formula, symmetry, theory, remark, ΔE_mix vs. R-3m GaS and R-3m InS [meV atom⁻¹]
InGa3S4, Cm, HSE06+D3(BJ), doubtful: it includes the strain energy of another functional's geometry, 19.77